Relaxed structures from a DFT study of MoI4 adsorbed on Si-terminated Mo3Si(110) precovered with 17.7 Mo per nm²

They can include metastable forms and reference structures, such as a clean host or a free molecule. Learned potentials proposed many of the starting structures, and made any amorphous part.

A slab (I4Mo73Si24), relaxed in rev-vdW-DF2 with the first 32 atoms held:
101
Lattice="11.9807 0 0 -3.9936 11.2955 0 0 0 27.5" pbc="T T F"
Si 5.99 0 6
Si 9.984 1.412 6
Si 1.997 2.824 6
Si 5.99 4.236 6
Si -1.997 5.648 6
Si 1.997 7.06 6
Si 5.99 8.472 6
Si -1.997 9.884 6
Mo 0.499 0.706 6.865
Mo 3.494 0.706 6.865
Mo -0.499 3.53 6.865
Mo 8.486 3.53 6.865
Mo 4.493 6.354 6.865
Mo 7.488 6.354 6.865
Mo 0.499 9.178 6.865
Mo 3.494 9.178 6.865
Mo 7.987 0.706 7.729
Mo 5.99 2.118 7.729
Mo 3.994 3.53 7.729
Mo 1.997 4.942 7.729
Mo 0 6.354 7.729
Mo -1.997 7.766 7.729
Mo 7.987 9.178 7.729
Mo 5.99 10.589 7.729
Mo 1.498 2.118 8.594
Mo 10.483 2.118 8.594
Mo 6.489 4.942 8.594
Mo 9.485 4.942 8.594
Mo 2.496 7.766 8.594
Mo 5.491 7.766 8.594
Mo -1.498 10.589 8.594
Mo 1.498 10.589 8.594
Si 0.007 0.009 9.438
Si 3.988 1.398 9.428
Si 7.994 2.835 9.424
Si -0.007 4.224 9.431
Si 3.998 5.658 9.433
Si 7.983 7.052 9.43
Si 0.01 8.483 9.427
Si 3.988 9.874 9.428
Mo 6.515 0.732 10.326
Mo 9.464 0.682 10.323
Mo 2.515 3.549 10.324
Mo 5.473 3.502 10.32
Mo 1.476 6.322 10.328
Mo -1.473 6.388 10.326
Mo -2.509 9.148 10.325
Mo 6.515 9.206 10.33
Mo 2.005 0.704 11.186
Mo 0 2.116 11.185
Mo 9.983 3.532 11.179
Mo 7.988 4.944 11.178
Mo 5.991 6.353 11.174
Mo 3.995 7.766 11.175
Mo 1.998 9.17 11.183
Mo 0.005 10.586 11.184
Mo 4.473 2.082 12.044
Mo 7.514 2.168 12.038
Mo 3.497 4.972 12.047
Mo 4.477 10.544 12.044
Mo 0.479 4.897 12.055
Mo 8.454 7.732 12.054
Mo -0.467 7.811 12.052
Mo 7.517 10.64 12.058
Si 9.988 1.426 12.86
Si 1.973 2.786 12.879
Si 5.999 4.272 12.872
Si 9.972 5.642 12.859
Si 2.013 7.067 12.894
Si 5.994 8.471 12.87
Si -1.994 9.905 12.868
Si 2.011 11.279 12.862
Mo 3.497 0.659 13.894
Mo 0.512 0.761 13.943
Mo -0.555 3.479 13.891
Mo 8.498 3.591 13.889
Mo 7.454 6.323 13.93
Mo 4.513 6.429 13.855
Mo 3.496 9.125 13.911
Mo 0.547 9.24 13.893
Mo 8.01 0.712 14.471
Mo 6.014 2.108 14.464
Mo 4.034 3.526 14.462
Mo -0.024 6.384 14.468
Mo -2.005 7.774 14.472
Mo 7.991 9.197 14.494
Mo 6.005 10.593 14.484
Mo 1.923 4.909 14.563
Mo 10.248 2.023 15.414
Mo 1.805 2.248 15.405
Mo 9.628 5.053 15.415
Mo -1.604 10.448 15.372
Mo 1.71 10.688 15.412
Mo 6.358 4.758 15.469
Mo 2.344 7.612 15.515
Mo 5.777 7.855 15.466
Mo 3.953 5.807 16.246
I 1.808 4.303 17.415
I 9.797 3.515 17.737
I 1.849 9.204 17.758
I 6.211 6.369 17.868

A slab (I4Mo73Si24), relaxed in rev-vdW-DF2 with the first 32 atoms held:
101
Lattice="11.9807 0 0 -3.9936 11.2955 0 0 0 27.5" pbc="T T F"
Si 5.99 0 6
Si 9.984 1.412 6
Si 1.997 2.824 6
Si 5.99 4.236 6
Si -1.997 5.648 6
Si 1.997 7.06 6
Si 5.99 8.472 6
Si -1.997 9.884 6
Mo 0.499 0.706 6.865
Mo 3.494 0.706 6.865
Mo -0.499 3.53 6.865
Mo 8.486 3.53 6.865
Mo 4.493 6.354 6.865
Mo 7.488 6.354 6.865
Mo 0.499 9.178 6.865
Mo 3.494 9.178 6.865
Mo 7.987 0.706 7.729
Mo 5.99 2.118 7.729
Mo 3.994 3.53 7.729
Mo 1.997 4.942 7.729
Mo 0 6.354 7.729
Mo -1.997 7.766 7.729
Mo 7.987 9.178 7.729
Mo 5.99 10.589 7.729
Mo 1.498 2.118 8.594
Mo 10.483 2.118 8.594
Mo 6.489 4.942 8.594
Mo 9.485 4.942 8.594
Mo 2.496 7.766 8.594
Mo 5.491 7.766 8.594
Mo -1.498 10.589 8.594
Mo 1.498 10.589 8.594
Si 0.01 0.014 9.444
Si 3.989 1.396 9.435
Si 7.992 2.838 9.436
Si -0.014 4.226 9.435
Si 3.997 5.653 9.425
Si 7.984 7.048 9.426
Si 0.012 8.48 9.436
Si 3.984 9.876 9.426
Mo 6.51 0.739 10.336
Mo 9.461 0.69 10.314
Mo 2.5 3.536 10.314
Mo 5.467 3.495 10.33
Mo 1.473 6.319 10.329
Mo -1.473 6.384 10.335
Mo -2.503 9.15 10.314
Mo 6.515 9.214 10.33
Mo 2.002 0.706 11.207
Mo -0.001 2.122 11.207
Mo 9.988 3.535 11.194
Mo 7.98 4.936 11.185
Mo 5.992 6.35 11.153
Mo 3.99 7.766 11.153
Mo 1.994 9.169 11.185
Mo 0.004 10.595 11.194
Mo 3.497 4.945 12.005
Mo 8.476 7.742 12.031
Mo 4.475 10.572 12.031
Mo 4.462 2.075 12.069
Mo 7.521 2.163 12.068
Mo 0.469 4.898 12.068
Mo -0.468 7.812 12.068
Mo 7.521 10.636 12.064
Si 6.002 8.488 12.834
Si 9.994 1.438 12.877
Si 1.995 2.82 12.892
Si 5.999 4.236 12.874
Si 9.965 5.624 12.888
Si 1.994 7.068 12.874
Si -1.976 9.902 12.877
Si 1.98 11.269 12.889
Mo 4.505 6.371 13.69
Mo 7.432 6.328 13.833
Mo 3.488 9.116 13.833
Mo 0.561 0.793 13.915
Mo 3.514 0.652 13.972
Mo -0.556 3.53 13.971
Mo 8.494 3.595 13.963
Mo 0.558 9.207 13.963
Mo 7.966 0.706 14.472
Mo 6.019 2.125 14.493
Mo 4.03 3.535 14.512
Mo 1.99 4.977 14.511
Mo -0.002 6.383 14.492
Mo -1.989 7.745 14.471
Mo 8.037 9.202 14.488
Mo 5.997 10.645 14.488
Mo 5.567 7.872 15.334
Mo 10.316 2.004 15.392
Mo 1.614 2.283 15.381
Mo -1.55 10.394 15.392
Mo 6.295 4.909 15.467
Mo 9.389 5.288 15.466
Mo 2.528 7.572 15.465
Mo 1.856 10.613 15.467
I 3.554 5.017 17.045
I 6.911 9.774 17.151
Mo 5.162 7.293 17.424
I 7.568 5.634 17.835
I 2.787 9.005 17.837

A slab (I4Mo73Si24), relaxed in rev-vdW-DF2 with the first 32 atoms held:
101
Lattice="11.9807 0 0 -3.9936 11.2955 0 0 0 27.5" pbc="T T F"
Si 5.99 0 6
Si 9.984 1.412 6
Si 1.997 2.824 6
Si 5.99 4.236 6
Si -1.997 5.648 6
Si 1.997 7.06 6
Si 5.99 8.472 6
Si -1.997 9.884 6
Mo 0.499 0.706 6.865
Mo 3.494 0.706 6.865
Mo -0.499 3.53 6.865
Mo 8.486 3.53 6.865
Mo 4.493 6.354 6.865
Mo 7.488 6.354 6.865
Mo 0.499 9.178 6.865
Mo 3.494 9.178 6.865
Mo 7.987 0.706 7.729
Mo 5.99 2.118 7.729
Mo 3.994 3.53 7.729
Mo 1.997 4.942 7.729
Mo 0 6.354 7.729
Mo -1.997 7.766 7.729
Mo 7.987 9.178 7.729
Mo 5.99 10.589 7.729
Mo 1.498 2.118 8.594
Mo 10.483 2.118 8.594
Mo 6.489 4.942 8.594
Mo 9.485 4.942 8.594
Mo 2.496 7.766 8.594
Mo 5.491 7.766 8.594
Mo -1.498 10.589 8.594
Mo 1.498 10.589 8.594
Si 0.008 0.009 9.428
Si 3.99 1.403 9.43
Si 7.993 2.833 9.435
Si -0.004 4.229 9.424
Si 4.007 5.664 9.428
Si 7.978 7.052 9.436
Si 0.005 8.484 9.432
Si 3.987 9.872 9.429
Mo 6.512 0.73 10.325
Mo 9.466 0.679 10.325
Mo 5.471 3.506 10.33
Mo 2.518 3.564 10.32
Mo 1.49 6.33 10.324
Mo -1.481 6.379 10.325
Mo -2.52 9.146 10.325
Mo 6.513 9.207 10.327
Mo 2.002 0.711 11.183
Mo 0.005 2.121 11.18
Mo 9.991 3.531 11.168
Mo 7.985 4.94 11.181
Mo 5.993 6.348 11.197
Mo 4.002 7.77 11.189
Mo 2 9.178 11.181
Mo -0.002 10.6 11.179
Mo 0.475 4.917 12.044
Mo 3.514 4.971 12.034
Mo -0.475 7.807 12.037
Mo 7.521 10.632 12.035
Mo 4.465 2.095 12.058
Mo 7.503 2.155 12.06
Mo 8.459 7.709 12.075
Mo 4.478 10.551 12.05
Si 9.988 1.434 12.868
Si 1.991 2.82 12.867
Si 6.019 4.268 12.912
Si 9.972 5.648 12.872
Si 2.021 7.098 12.875
Si 6.01 8.46 12.868
Si -1.994 9.897 12.857
Si 1.991 11.282 12.862
Mo 4.543 6.428 13.823
Mo 3.489 0.681 13.917
Mo 0.546 0.758 13.894
Mo -0.505 3.521 13.886
Mo 8.553 3.595 13.868
Mo 3.47 9.167 13.907
Mo 0.499 9.258 13.874
Mo 7.475 6.29 13.989
Mo 7.998 0.716 14.535
Mo 5.998 2.11 14.503
Mo 3.981 3.538 14.503
Mo 2.005 4.973 14.495
Mo 0.021 6.421 14.471
Mo -2.001 7.753 14.482
Mo 8.002 9.184 14.486
Mo 6.023 10.575 14.459
Mo 10.46 1.868 15.423
Mo 1.578 2.267 15.386
Mo 5.626 7.875 15.364
Mo -1.62 10.436 15.369
Mo 1.651 10.679 15.421
Mo 9.818 5.025 15.462
Mo 2.278 7.704 15.454
Mo 6.341 4.628 15.559
Mo 8.166 2.895 16.27
I 3.808 5.673 16.739
I 10.678 3.422 17.749
I 1.711 9.222 17.763
I 6.837 4.319 18.315

A slab (I4Mo73Si24), relaxed in rev-vdW-DF2 with the first 32 atoms held:
101
Lattice="11.9807 0 0 -3.9936 11.2955 0 0 0 27.5" pbc="T T F"
Si 5.99 0 6
Si 9.984 1.412 6
Si 1.997 2.824 6
Si 5.99 4.236 6
Si -1.997 5.648 6
Si 1.997 7.06 6
Si 5.99 8.472 6
Si -1.997 9.884 6
Mo 0.499 0.706 6.865
Mo 3.494 0.706 6.865
Mo -0.499 3.53 6.865
Mo 8.486 3.53 6.865
Mo 4.493 6.354 6.865
Mo 7.488 6.354 6.865
Mo 0.499 9.178 6.865
Mo 3.494 9.178 6.865
Mo 7.987 0.706 7.729
Mo 5.99 2.118 7.729
Mo 3.994 3.53 7.729
Mo 1.997 4.942 7.729
Mo 0 6.354 7.729
Mo -1.997 7.766 7.729
Mo 7.987 9.178 7.729
Mo 5.99 10.589 7.729
Mo 1.498 2.118 8.594
Mo 10.483 2.118 8.594
Mo 6.489 4.942 8.594
Mo 9.485 4.942 8.594
Mo 2.496 7.766 8.594
Mo 5.491 7.766 8.594
Mo -1.498 10.589 8.594
Mo 1.498 10.589 8.594
Si 0.011 0.016 9.424
Si 3.983 1.404 9.435
Si 7.99 2.837 9.438
Si -0.003 4.231 9.427
Si 4.004 5.658 9.427
Si 7.986 7.05 9.428
Si 0.005 8.477 9.444
Si 3.985 9.87 9.427
Mo 6.499 0.719 10.318
Mo 9.466 0.68 10.319
Mo 5.466 3.5 10.329
Mo 2.519 3.569 10.327
Mo 1.483 6.323 10.323
Mo -1.468 6.38 10.341
Mo -2.519 9.155 10.323
Mo 6.513 9.206 10.316
Mo 1.998 0.717 11.185
Mo -0.006 2.13 11.176
Mo 9.989 3.536 11.181
Mo 7.997 4.948 11.185
Mo 5.997 6.346 11.181
Mo 3.997 7.766 11.173
Mo 1.999 9.174 11.19
Mo -0.008 10.588 11.188
Mo 7.488 2.136 12.029
Mo 3.532 4.994 12.048
Mo 8.483 7.726 12.045
Mo 4.473 10.562 12.038
Mo 7.511 10.63 12.022
Mo 4.48 2.069 12.068
Mo 0.466 4.918 12.065
Mo -0.472 7.814 12.082
Si 2.009 2.834 12.846
Si 5.998 8.44 12.846
Si 10.002 1.452 12.892
Si 6.009 4.242 12.883
Si -1.976 5.664 12.918
Si 2.001 7.083 12.875
Si -1.972 9.906 12.878
Si 1.964 11.268 12.883
Mo 0.519 0.788 13.81
Mo 8.505 3.563 13.809
Mo 3.427 0.667 13.933
Mo -0.537 3.533 13.942
Mo 7.499 6.289 13.907
Mo 4.548 6.404 13.895
Mo 3.5 9.122 13.888
Mo 0.538 9.268 13.925
Mo 7.98 9.203 14.449
Mo 8.004 0.675 14.463
Mo 3.992 3.575 14.472
Mo 2.01 4.948 14.467
Mo 0.075 6.401 14.54
Mo -1.999 7.828 14.514
Mo 5.994 10.555 14.451
Mo 5.943 2.118 14.557
Mo 1.531 2.322 15.358
Mo 9.613 5.01 15.448
Mo 2.441 7.648 15.402
Mo 5.705 7.854 15.416
Mo -1.883 10.567 15.435
Mo 1.825 10.72 15.414
Mo 10.314 1.881 15.506
Mo 6.382 4.812 15.492
Mo 8.142 2.896 16.274
I -1.173 6.941 17.096
I 5.762 1.512 17.385
I 0.532 0.828 17.465
I 5.966 6.395 17.764
